DFT results

PBEsol on rescaled r²SCAN geometries gives a free-standing (110) slab, 0.89 nm thick, of Mo (Im$\bar{3}$m) ([001] transport, 4 ML slab, 300 K) (remark: not checked against measurements) a ballistic conductance per unit width of 20.4 G₀/nm, a specific ballistic conductance G$_{b}$/A of 1.78 ×10¹⁵ S/m², a ratio of ballistic conductance per cross-sectional area to that of the bulk of 1.36 and a conductivity relative to bulk at the same constant relaxation time of 1.15.
scalar-relativistic Hartree-Fock gives a single gas-phase pair of neutral Y and Mo atoms (lowest electronic state found, relative to the separated-atom limit) (remark: not checked against measurements) an interatomic potential at 0.7 Å of 813.0 eV, an interatomic potential at 0.8 Å of 507.3 eV, an interatomic potential at 0.9 Å of 317.6 eV, an interatomic potential at 1 Å of 199.8 eV, an interatomic potential at 1.1 Å of 126.9 eV and an interatomic potential at 1.2 Å of 81.50 eV.
r²SCAN+rVV10 predicts that the reaction Ru(tmm)(CO)3 → Ru(tmm)(CO)2* + CO* (Ru(tmm)(CO)3 = tricarbonyl(trimethylenemethane)ruthenium) at a full inhibitor layer of N,N-dimethylaniline (bound by PhNMe2 → C8H10N* + ½ H2; 2.2 per nm²) on clean TiN(100) (1.78 nm² surface unit cell) (remark: not checked against measurements) has a TS energy relative to separated reactants of 1.38 eV, a ΔE$_{TS}$, inhibited minus uninhibited surface, each at its best site of 2.15 eV and a reaction energy with the products still adsorbed, referenced to the separated reactants of 0.76 eV.
transition-state theory on ωB97M-V//r²SCAN+rVV10 gives MoO2Cl2 adsorbed on a full inhibitor layer of benzenethiol (bound by PhSH + NH2* → C6H5S* + NH3; 3.4 per nm²), less one molecule per cell, on amorphous Si$_{3}$N$_{4}$ film surface with NH$_{2}$ and NH site densities of 4.3 and 4.3 nm⁻², respectively (1.16 nm² supercell, gas pressure 10 Pa) (remark: not checked against measurements; one patch of a glass that a learned potential made; the slab has a lower form; with estimated vibrations) a log10 θ$_{eq}$ of the intact molecule at 400 °C, neglecting reactions of -5.3.
PBE0-D3(BJ)/SMD//B3LYP-D4 predicts that the SiF-Si + OH⁻ reaction in water (Si–Si cleavage, (111)-like corner of the H-capped Si10 cage) (1 M etchant, 3 more waters treated explicitly, associative channel) (remark: this method missed its lab check; no saddle was found, so a constrained structure stands in for it) has a ΔG$_{TS2}$ (Si-Si breaking, T = 25 °C, relative to the free reactants) of 15.0 kJ/mol.
scalar-relativistic ωB97M-V gives a single gas-phase pair of neutral Ne and Cu atoms (lowest electronic state found, relative to the separated-atom limit) (remark: not checked against measurements) an interatomic potential at 0.45 Å of 772.6 eV, an interatomic potential at 0.5 Å of 560.3 eV, an interatomic potential at 0.6 Å of 315.3 eV, an interatomic potential at 0.7 Å of 189.7 eV, an interatomic potential at 0.8 Å of 117.8 eV and an interatomic potential at 0.9 Å of 72.45 eV.
hybrid DFT (HSE06) gives C on Al's site in CuAu-ordered GaAlAs2 (P-4m2) (an ordered alloy) (remark: a charge may not be stable; this method missed its lab check on levels) a zero-phonon line for hole capture in charge state 0 of 1.38 eV, an E$_{rel}$ (h⁺ capture at q = 0) of 0.18 eV, an average phonon energy ⟨ħω⟩ for hole trapping at a defect of charge 0 of 29 meV, a Huang–Rhys factor (lower bound) for hole capture in the 0 charge state of 6.1, a classical activation energy for non-radiative capture of a hole by the defect with charge 0 of 1.98 eV and a peak emission energy E$_{em}$ for hole capture at charge 0 (if radiative) of 1.20 eV.
HSE06 on r²SCAN+rVV10 geometries predicts that Lu/Nb-codoped HfO$_{2}$ in the antipolar Pbca phase, 12.5 cation% Lu and 12.5 cation% Nb (stress-free, Hf$_{24}$Lu$_{4}$Nb$_{4}$O$_{64}$ SQS supercell, one configuration) (remark: not checked against measurements) has a HOMO energy relative to the polar Pca2_1 phase, anion-aligned of -0.07 eV and a CBO with respect to the polar Pca21 phase, aligned at the anions of -0.14 eV.